Formula, Space group, System, Functional, Remark, Result, expt.
H2SO4, P212121, -, r²SCAN+D3(BJ), -, volumetric mass density 2.346 g/cm3; mean NN distance 1.194 Å; lattice parameter a 4.366 Å; unit-cell parameter b 7.798 Å; c lattice constant 8.157 Å; average nearest-neighbor distance at the 4-coordinate S site 1.482 Å, -
YbMg2SbBi, P3m1, -, PBEsol, -, calculated bandgap 0.00 eV, -
GaSe, -, "freestanding sheet, uniaxial strain of +1.5% parallel to the shortest primitive vector", r2SCAN, without LO-TO splitting, highest phonon wavenumber at q = 0 (without LO–TO splitting) 306 cm^-1, -
orthorhombic Si3CGe2, "Imm2, no. 44", (001) plane strained biaxially by +1.5%, PBEsol, -, lattice parameter a 3.653 Å; unit-cell parameter b 11.10 Å; c lattice constant 5.099 Å; volumetric mass density 3.878 g/cm3; mean NN distance 2.087 Å; min. C–1NN distance 1.910 Å, -
PbGe5, P3m1, -, MACE-MPA-0 (machine-learned potential), -, softest optical mode frequency at q = 0 (negative if unstable) 39.05 cm^-1, -
Zr4CN3, Pm-3m, -, MACE-MPA-0 (machine-learned potential), -, B_0 246 GPa, -
monoclinic ordered Sn0.1Si0.4Ge0.5, "Cm, no. 8", -, PBE, -, atomic volume 23.3 Å³/atom, -
tetragonal Mn2Na2AsSb, "P4mm, no. 99", (001) plane strained biaxially by -0.75%, PBEsol, -, lattice parameter a 4.131 Å; c lattice constant 7.283 Å; volumetric mass density 4.710 g/cm3; mean NN distance 2.725 Å; min. As–1NN distance 2.497 Å; longest As–X distance (X = first-shell neighbor) 2.497 Å, -
Cu3Au-type Zn3Ti, -, -, PBEsol, -, lattice parameter a 3.856 Å; volumetric mass density 7.065 g/cm3; mean NN distance 2.727 Å, a = 3.94 Å (cubic)
orthorhombic Ni3Co2RuSi3, "Amm2, no. 38", -, RPBE, -, electronic density of states near the Fermi level (within about 0.2 eV) 0.729 states/eV per atom, -
hexagonal NbP, "P-6m2, no. 187", -, PBE, -, electronic density of states near the Fermi level (within about 0.2 eV) 0.256 states/eV per atom, -
orthorhombic PbIn3, "Cmmm, no. 65", lattice parameters set to In3Ga values, PET-OMAD-S (machine-learned potential), doubtful: it relaxed to a cell whose proportions differ from the given one's by over 8%, softest optical mode frequency at q = 0 (negative if unstable) 48.92 cm^-1, -
monoclinic VHfSe4, "Pc, no. 7", -, PBEsol, -, electronic density of states near the Fermi level (within about 0.4 eV) 0.441 states/eV per atom; DOS spin polarization near E_F 70.04 %; maximum site-projected spin moment 1.317 Bohr magnetons, -
Mg5ZnO6, P2/m, +0.75% shear strain between [001] and [100], PET-OMat-S (machine-learned potential), -, E(ε) − E(0) 0.163 meV atom⁻¹; σ_shear 0.706 GPa, -
pyrite-type CdSe2, "Pa-3, no. 205", -, PBEsol, -, atomic volume 24.1 Å³/atom, -
AgCrS2, R3m, +1.5% uniaxial strain along [1-100], SevenNet-0 (machine-learned potential), -, E(ε) − E(0) 0.805 meV atom⁻¹; uniaxial stress (tension positive) 0.933 GPa, -
orthorhombic Ni9Pt2Fe, "Cmmm, no. 65", -, EAM (force field), -, B_0 196 GPa, -
monoclinic SnGe2SiO8, "C2, no. 5", "+3% biaxial strain in (100), no Poisson relaxation", HSE06@PBE, -, calculated bandgap 4.76 eV, -
GaB2N2P, P3m1, at 5 GPa, PET-OMat-S (machine-learned potential), -, softest optical mode frequency at q = 0 (negative if unstable) 115.4 cm^-1, -
orthorhombic Sn2GeSiO8, "Cmm2, no. 35", -, PBEsol, -, calculated bandgap 1.35 eV, -
tetragonal Al2BiLaO6, "I-42m, no. 121", -, LDA, doubtful, reciprocal of the direction-averaged inverse hole effective mass 1.448 mₑ, -
monoclinic Mg10GeBi, "C2, no. 5", -, PBE+D3(BJ), -, electronic density of states near the Fermi level (within about 0.4 eV) 0.442 states/eV per atom, -
orthorhombic Co2Ca4O7, "Cmce, no. 64", -, PBE+U, -, maximum site-projected spin moment 2.990 Bohr magnetons, -
rhombohedral Zr2CSi, "R-3m, no. 166", -, revPBE, -, atomic volume 16.4 Å³/atom, -